Calculated properties

gas-phase dissociative ionization e⁻ + MoCp2Me2 → MoCpMe2⁺ + Cp + 2 e⁻ | PBE0-D3(BJ)//ωB97X-D3(BJ) (remark: not checked against measurements; a ground state's spin is unsure) | 0 K thermochemical limit for the reaction 9.67 eV
amorphous InGaZnO_x (In/Ga/Zn molar ratio 4/2/3), O atom (bonded to 1 In, 1 Ga and 2 Zn; 3.88 Å from the defect) at an O vacancy holding two H (charge 0; as two H on metals; the missing O was bonded to 3 In; nearest metals In at 2.0 Å, In at 2.2 Å, In at 2.3 Å, Ga at 3.0 Å and Zn at 3.1 Å) | HSE06 on r²SCAN geometries (remark: such values missed their lab check; a learned potential made the glass) | ¹⁷O quadrupole coupling C_Q (eQV_zz/h) 3.99 MHz
cubic Rh (space group Fm$\bar{3}$m), cleavage fracture on a (111) plane decorated with Mg_Rh substitutional defects, magnesium sheet concentration 4.0/nm², equivalent to 1 in every 4 primitive planar cells, neutral supercell, to be split at an interlayer distance of 2.19 Å, Mg in the still intact crystal | r²SCAN | net Bader charge of magnesium 1.56 e | shortest Mg-Rh interatomic distance 2.687 Å | out-of-plane expansion at the sheet 0.06 Å
Co/Si-terminated CoSi(100) with one Si atom 3.0 Å below the surface replaced by Pt | rev-vdW-DF2 (remark: this method missed its lab check on pure metals) | segregation energy relative to the equivalent site 4.4 Å below the surface (negative if this site is favored) -0.07 eV
B2 CaPd, cell and coordinates from the r²SCAN meta-GGA | HSE06 | Fermi velocity averaged over the Fermi surface 9.57 ×10⁵ m/s
B2 ScIr, cell and coordinates from the r²SCAN meta-GGA | r²SCAN + spin-orbit coupling | Fermi velocity averaged over the Fermi surface 6.31 ×10⁵ m/s
wet-etch step in which OH⁻(aq) breaks the Si-Si bond of Si(GeH$_{3}$)$_{2}$(OH)-SiH$_{3}$ (cluster model of SiGe), 3 added explicit waters, c(etchant) = 1 mol/L, along the associative path | ωB97M-V/SMD//B3LYP-D4 (remark: this method missed its lab check) | electronic energy change on forming the reactant complex from the isolated reactants -82.5 kJ/mol | relative electronic energy of TS1 (Si–O bond forming, separated reactants = 0) -33.6 kJ/mol | first-intermediate (adduct) electronic energy relative to the free reactants -70.7 kJ/mol | electronic energy of TS2 (Si–Si bond cleavage) relative to separated reactants -48.4 kJ/mol | relative electronic energy of the second intermediate (bond cleaved, new group at the center, separated reactants set to zero) -65.2 kJ/mol | electronic energy of the third transition state (hydrogen transfer) with respect to the separated reactants -52.3 kJ/mol
cubic diamond (C), Na$_{\mathrm{C}}$ center, lowest-energy configuration for each charge state | DD-r²SCAN (remark: the spin is unsure) | principal value of the isotropic elastic dipole tensor, P, for q = +1 and E$_{F}$ = E$_{VBM}$ (positive = expansive) 30.7 eV